PBEsol on r2SCAN geometries run on cadmium selenide CdSe (F-43m), (111) coherent twin boundary, rotation twin (remark: not checked against measurements) finished: fault energy = 1.6 mJ/m²